Computed values

r²SCAN predicts that an O atom (bonded to 3 Ga at 1.87 to 1.98 Å) in amorphous ternary oxide containing gallium and zinc in a mole ratio of 5 to 1 (pristine, quenched model 4) (remark: such values missed their lab check; a learned potential made the glass) has an electric quadrupole coupling constant C_Q of the O-17 nucleus of 5.13 MHz and an electric field gradient asymmetry parameter of 0.49.
HSE06 on r2SCAN geometries gives an O atom (bonded to 4 In at 2.13 to 2.30 Å) in amorphous In-Ga-Zn oxide (In:Ga:Zn = 10:1:1) (defect-free, quenched sample 6) (remark: such values missed their lab check; a learned potential made the glass) an electric quadrupole coupling constant C_Q of the O-17 nucleus of -1.27 MHz.
LAK on r2SCAN geometries predicts that an O atom (bonded to 2 In and 2 Zn; 2.85 Å from the defect) at interstitial H (charge -1; as H on metal; nearest metals In at 1.9 Å, Zn at 2.0 Å, In at 2.2 Å, In at 3.2 Å and In at 3.2 Å) in amorphous ternary oxide containing indium and zinc in a mole ratio of 1 to 2 (remark: such values missed their lab check; a learned potential made the glass; usually not the lowest form at this charge) has an electric quadrupole coupling constant C_Q of the O-17 nucleus of -2.35 MHz.
HSE06 on r2SCAN geometries gives an O atom (bonded to 2 In and 1 Ga; 1.66 Å from the defect) at interstitial H (charge -1; as a hydroxyl; nearest metals Ga at 2.5 Å, Zn at 2.5 Å, In at 3.0 Å, In at 3.0 Å and Ga at 3.0 Å) in amorphous In-Ga-Zn oxide (In:Ga:Zn = 1:3:6) (remark: such values missed their lab check; a learned potential made the glass; it may ionize in a larger cell; metals trap two of the electrons, and in HSE06 such forms are almost never as stable as charge +1) an electric quadrupole coupling constant C_Q of the O-17 nucleus of 2.75 MHz.
HSE06 on r2SCAN geometries predicts that an O atom (bonded to 1 In, 2 Ga and 1 Zn at 1.90 to 2.23 Å) in amorphous indium gallium zinc oxide with an atomic ratio of In:Ga:Zn = 1:2:1 (pristine, quenched model 5) (remark: such values missed their lab check; a learned potential made the glass) has an electric quadrupole coupling constant C_Q of the O-17 nucleus of 2.31 MHz.
HSE06 on r2SCAN geometries gives an O atom (bonded to 3 Ga; 3.70 Å from the defect) at interstitial H (charge -1; as H on metal; nearest metals Ga at 1.7 Å, Zn at 1.9 Å, Ga at 2.5 Å, Ga at 2.6 Å and Ga at 3.2 Å) in amorphous indium gallium zinc oxide with an atomic ratio of In:Ga:Zn = 1:4:1 (remark: such values missed their lab check; a learned potential made the glass; usually not the lowest form at this charge) an electric quadrupole coupling constant C_Q of the O-17 nucleus of 5.38 MHz.
r²SCAN gives an O atom (bonded to 4 Zn; 2.75 Å from the defect) at an O vacancy with one H 3.7 Å away (charge -1; as H on metal; the missing O was bonded to 1 In, 1 Ga and 2 Zn; the metals nearest to the vacant site are Zn at 1.6 Å, In at 2.0 Å, In at 2.2 Å, Zn at 2.3 Å and Ga at 3.0 Å) in amorphous In-Ga-Zn oxide (In:Ga:Zn = 4:2:3) (remark: such values missed their lab check; a learned potential made the glass; it may ionize in a larger cell; metals trap two of the electrons, and in HSE06 such forms are almost never as stable as charge +1) an electric quadrupole coupling constant C_Q of the O-17 nucleus of 0.47 MHz and an electric field gradient asymmetry parameter of 0.27.
HSE06 on r2SCAN geometries gives an O atom (bonded to 2 In and 2 Zn; 2.94 Å from the defect) at an O vacancy (charge 0; the missing O was bonded to 2 In and 2 Zn; nearest metals In at 1.5 Å, Zn at 2.0 Å, In at 2.5 Å, Zn at 2.5 Å and Zn at 3.3 Å) in amorphous In-Zn oxide (In:Zn = 1:5) (remark: such values missed their lab check; a learned potential made the glass; includes a lasting rearrangement of the glass; the sign means little, as η is near 1) an electric quadrupole coupling constant C_Q of the O-17 nucleus of -1.90 MHz.
LAK on r2SCAN geometries gives an O atom (bonded to 2 In and 1 Ga; 3.64 Å from the defect) at interstitial H (charge +1; as a hydroxyl; nearest metals Zn at 2.3 Å, In at 2.4 Å, In at 2.6 Å, In at 2.7 Å and In at 3.5 Å) in amorphous In-Ga-Zn oxide (In:Ga:Zn = 3:2:1) (remark: such values missed their lab check; a learned potential made the glass) an electric quadrupole coupling constant C_Q of the O-17 nucleus of 5.40 MHz.
LAK on r2SCAN geometries gives an O atom (bonded to 2 Ga and 2 Zn; 3.57 Å from the defect) at an O vacancy (charge +2; the missing O was bonded to 2 Ga and 1 Zn; nearest metals Ga at 1.8 Å, Zn at 1.9 Å, Ga at 2.7 Å, Ga at 2.7 Å and Ga at 3.4 Å) in amorphous In-Ga-Zn oxide (In:Ga:Zn = 2:1:1) (remark: such values missed their lab check; a learned potential made the glass; the sign means little, as η is near 1) an electric quadrupole coupling constant C_Q of the O-17 nucleus of 2.14 MHz.
r²SCAN predicts that an O atom (bonded to 4 Zn; 2.85 Å from the defect) at an O vacancy holding one H (charge -1; as H on metal; the missing O was bonded to 1 In and 3 Zn; nearest metals Zn at 1.5 Å, Zn at 1.9 Å, In at 2.2 Å, Zn at 2.7 Å and Zn at 2.9 Å) in amorphous In-Zn oxide (In:Zn = 1:3) (remark: such values missed their lab check; a learned potential made the glass; it may ionize in a larger cell; metals trap two of the electrons, and in HSE06 such forms are almost never as stable as charge +1) has an electric quadrupole coupling constant C_Q of the O-17 nucleus of -1.83 MHz and an electric field gradient asymmetry parameter of 0.82.
r²SCAN gives an O atom (bonded to 3 In; to 3 In and 1 Ga without the defect; 3.03 Å from the defect) at an O vacancy with one H 3.2 Å away (charge -1; as H on metal; the missing O was bonded to 2 In, 1 Ga and 1 Zn; the metals nearest to the vacant site are Ga at 1.5 Å, In at 1.9 Å, In at 2.1 Å, Ga at 3.7 Å and In at 3.8 Å) in amorphous indium gallium zinc oxide with an atomic ratio of In:Ga:Zn = 4:1:1 (remark: such values missed their lab check; a learned potential made the glass; it may ionize in a larger cell; metals trap two of the electrons, and in HSE06 such forms are almost never as stable as charge +1; includes a lasting rearrangement of the glass) an electric quadrupole coupling constant C_Q of the O-17 nucleus of -5.25 MHz and an electric field gradient asymmetry parameter of 0.45.
r²SCAN gives an O atom (bonded to 1 In, 1 Ga and 1 Zn; 3.37 Å from the defect) at an O vacancy (charge +2; the missing O was bonded to 4 Zn; nearest metals Zn at 1.9 Å, Zn at 2.0 Å, Zn at 2.2 Å, Zn at 2.5 Å and Zn at 3.4 Å) in amorphous In-Ga-Zn oxide (In:Ga:Zn = 1:1:4) (remark: such values missed their lab check; a learned potential made the glass; includes a lasting rearrangement of the glass) an electric quadrupole coupling constant C_Q of the O-17 nucleus of 5.91 MHz and an electric field gradient asymmetry parameter of 0.80.
r²SCAN predicts that an O atom (bonded to 3 In and 1 Ga; 2.41 Å from the defect) at an O vacancy holding one H (charge +1; as H on metal; the missing O was bonded to 1 In and 2 Ga; nearest metals Ga at 1.9 Å, In at 2.2 Å, Ga at 2.4 Å, Ga at 2.9 Å and Ga at 3.5 Å) in amorphous ternary oxide containing indium and gallium in a mole ratio of 1 to 1 (remark: such values missed their lab check; a learned potential made the glass; the sign means little, as η is near 1) has an electric quadrupole coupling constant C_Q of the O-17 nucleus of -2.83 MHz and an electric field gradient asymmetry parameter of 0.90.
HSE06 on r2SCAN geometries gives an O atom (bonded to 1 In and 2 Ga; 3.99 Å from the defect) at interstitial H (charge -1; as a hydroxyl; nearest metals Ga at 2.4 Å, Ga at 2.6 Å, In at 2.7 Å, Ga at 2.9 Å and In at 2.9 Å) in amorphous In-Ga oxide (In:Ga = 1:2) (remark: such values missed their lab check; a learned potential made the glass; metals trap two of the electrons, and in HSE06 such forms are almost never as stable as charge +1; includes a lasting rearrangement of the glass) an electric quadrupole coupling constant C_Q of the O-17 nucleus of 6.31 MHz.
r²SCAN predicts that an O atom (bonded to 3 In and 1 Ga; 3.15 Å from the defect) at interstitial H (charge -1; as a hydroxyl; nearest metals In at 2.5 Å, Ga at 2.7 Å, In at 2.8 Å, In at 2.8 Å and Ga at 2.9 Å) in amorphous ternary oxide containing indium and gallium in a mole ratio of 2 to 1 (remark: such values missed their lab check; a learned potential made the glass; it may ionize in a larger cell; metals trap two of the electrons, and in HSE06 such forms are almost never as stable as charge +1; includes a lasting rearrangement of the glass) has an electric quadrupole coupling constant C_Q of the O-17 nucleus of 2.57 MHz and an electric field gradient asymmetry parameter of 0.66.
HSE06 on r2SCAN geometries predicts that an O atom (bonded to 3 In and 1 Zn at 1.98 to 2.39 Å) in amorphous In-Zn oxide (In:Zn = 5:1) (defect-free, quenched sample 3) (remark: such values missed their lab check; a learned potential made the glass) has an electric quadrupole coupling constant C_Q of the O-17 nucleus of 1.85 MHz.
r²SCAN predicts that an O atom (bonded to 1 Ga and 2 Zn at 1.79 to 1.94 Å) in amorphous ternary oxide containing gallium and zinc in a mole ratio of 1 to 1 (pristine, quenched model 6) (remark: such values missed their lab check; a learned potential made the glass) has an electric quadrupole coupling constant C_Q of the O-17 nucleus of 4.50 MHz and an electric field gradient asymmetry parameter of 0.62.
HSE06 on r2SCAN geometries predicts that an O atom (bonded to 2 In, 1 Ga and 1 Zn; 3.94 Å from the defect) at an O vacancy with one H 2.7 Å away (charge -1; as H on metal; the missing O was bonded to 1 In and 3 Zn; the metals nearest to the vacant site are Zn at 1.6 Å, Zn at 1.8 Å, In at 2.0 Å, Zn at 2.2 Å and Zn at 3.1 Å) in amorphous indium gallium zinc oxide with an atomic ratio of In:Ga:Zn = 5:1:6 (remark: such values missed their lab check; a learned potential made the glass; it may ionize in a larger cell; metals trap two of the electrons, and in HSE06 such forms are almost never as stable as charge +1) has an electric quadrupole coupling constant C_Q of the O-17 nucleus of 3.39 MHz.
HSE06 on r2SCAN geometries predicts that an O atom (bonded to 2 Ga and 1 Zn; 2.94 Å from the defect) at an O vacancy (charge 0; the missing O was bonded to 2 Ga and 1 Zn; nearest metals Ga at 1.4 Å, Ga at 1.5 Å, Zn at 2.1 Å, Zn at 3.1 Å and Ga at 3.1 Å) in amorphous ternary oxide containing gallium and zinc in a mole ratio of 2 to 1 (remark: such values missed their lab check; a learned potential made the glass) has an electric quadrupole coupling constant C_Q of the O-17 nucleus of 4.49 MHz.
r²SCAN gives an O atom (bonded to 4 Zn at 1.92 to 1.98 Å) in amorphous indium gallium zinc oxide with an atomic ratio of In:Ga:Zn = 2:1:3 (pristine, quenched model 7) (remark: such values missed their lab check; a learned potential made the glass; the sign means little, as η is near 1) an electric quadrupole coupling constant C_Q of the O-17 nucleus of -1.61 MHz and an electric field gradient asymmetry parameter of 0.91.
LAK on r2SCAN geometries predicts that an O atom (bonded to 3 Ga; 3.06 Å from the defect) at an O vacancy (charge +2; the missing O was bonded to 4 Ga; nearest metals Ga at 2.2 Å, Ga at 2.3 Å, Ga at 3.1 Å, Ga at 3.1 Å and Ga at 3.1 Å) in amorphous In-Ga oxide (In:Ga = 1:5) (remark: such values missed their lab check; a learned potential made the glass; includes a lasting rearrangement of the glass) has an electric quadrupole coupling constant C_Q of the O-17 nucleus of 3.93 MHz.
LAK on r2SCAN geometries predicts that an O atom (bonded to 4 In; 2.48 Å from the defect) at interstitial H (charge -1; as H on metal; nearest metals In at 1.7 Å, Zn at 1.8 Å, In at 2.1 Å, In at 3.3 Å and In at 3.4 Å) in amorphous ternary oxide containing indium and zinc in a mole ratio of 2 to 1 (remark: such values missed their lab check; a learned potential made the glass; usually not the lowest form at this charge) has an electric quadrupole coupling constant C_Q of the O-17 nucleus of -1.40 MHz.
HSE06 on r2SCAN geometries gives an O atom (bonded to 4 Ga at 1.85 to 2.16 Å) in amorphous Ga2O3 (defect-free, quenched sample 5) (remark: such values missed their lab check; a learned potential made the glass; the sign means little, as η is near 1) an electric quadrupole coupling constant C_Q of the O-17 nucleus of 2.41 MHz.